Computed values

Calculations on the reaction O-TaCl4* + H2O → O-TaCl3(OH)* + HCl (co-reactant's ligand exchange; following O-H* + TaCl5 → O-TaCl4* + HCl; the grafted Ta is bonded to one O and one OH of the surface) on amorphous InGaZnO4 with 6.9 OH per nm² (1.16 nm² cell) with transition-state theory on r2SCAN+rVV10 (remark: this method missed its lab check on barriers; a higher saddle may lie on the way; one patch of a glass that a learned potential made; other bonds change too) yield a log k (base 10, s⁻¹) referenced to the adsorbed state, T = 100 °C of -3.5, a log k (base 10, s⁻¹) referenced to the adsorbed state, T = 200 °C of 0.3, a log k (base 10, s⁻¹) referenced to the adsorbed state, T = 300 °C of 2.8 and a log k (base 10, s⁻¹) referenced to the adsorbed state, T = 400 °C of 4.5. With optB88-vdW//rev-vdW-DF2, we obtain for CH₂NCH adsorbed on the Ir(111) surface (remark: the same calculation in rev-vdW-DF2 missed its lab check) a formation energy E_f with respect to gaseous CH₄, NH₃ and H₂ of 2.08 eV. Calculations on an ordered monolayer of the carboxylic acid C13H26O2 (R-COOH → RCOO* + H*, R = dodecyl, H* on a surface anion) on TiO₂ (anatase, (101) surface, no adsorbates) (packing density 2.58 molecules/nm², 1 per supercell) with rev-vdW-DF2 (remark: not checked against measurements) yield an average reaction energy per adsorbate (uncoated surface and gas as reference, negative = favourable) of -2.15 eV and an area-normalized reaction energy with respect to the uncoated substrate and the vapor (negative values favorable) of -5.6 eV/nm². With rev-vdW-DF2, we obtain for Ta_4 on monolayer h-BN (unreacted adsorbed state) (remark: the same calculation in r2SCAN+rVV10 missed its lab check) an energy of the heaped or upright form less the flat-lying form of -0.03 eV. Calculations on a C atom (in C7H12HfNO; bonded to H, 2 C and Hf; one of 5 alike) of the adsorbed product of the step O-Hf(C5H5)(NMe2)2* + H2O → O-Hf(C5H5)(NMe2)(OH)* + HNMe2 (earlier: HfCp(NMe2)3 binds at O-H and loses NMe2 as HNMe2) on (101) face of alpha-cristobalite SiO₂ carrying 4.9 hydroxyls per square nanometre as single silanols (areal coverage of 0.61 per square nanometer) with r2SCAN on r2SCAN+rVV10 geometries (remark: the product may have lower forms) yield a C Bader charge (ground state) of -0.18 e, a Bader charge on C in the core-hole state, including the charge of the hole of -1.28 e, a number of electrons gained by the adsorbate on core-hole formation from Bader analysis, which overestimates the charge transfer of 0.09 and a peak-to-peak variation of the initial-state carbon 1s shift among like atoms of 0.11 eV. With HSE06-D3(BJ)//r2SCAN+rVV10, we obtain for the reaction O-H* + Hf(NMe2)4 → O-Hf(NMe2)3* + HNMe2 (Hf(NMe2)4 = tetrakis(dimethylamido)hafnium) at a full inhibitor layer of chlorotrimethylsilane (bound by SiMe3Cl + H* → SiC3H9* + HCl; 2.5 per nm²) on amorphous HfO2 with 6.7 OH per nm² (1.19 nm² cell) (remark: not checked against measurements; a surface atom is drawn up, over an unknown barrier; from a constrained structure, not a true saddle; one patch of a glass that a learned potential made; the true top may be higher) a transition-state energy relative to the separated reactants of 0.57 eV, a reaction barrier from the adsorbed state of 1.60 eV and a transition-state energy difference between the inhibited and uninhibited surfaces (inhibited − uninhibited, each at its best site) of 2.62 eV. With GGA-PBEsol, we obtain for the bcc Mo Σ57 (445)[11̄0] symmetric tilt grain boundary (remark: not checked against measurements) a work of separation (W_sep) of 4.72 J/m^2. Calculations on gaseous FeCp(CO) (name: carbonyl(cyclopentadienyl)iron) with ωB97M-V//ωB97X-D3(BJ) (remark: spin-contaminated) yield a ΔE for anion relaxation from the neutral equilibrium structure of -0.22 eV.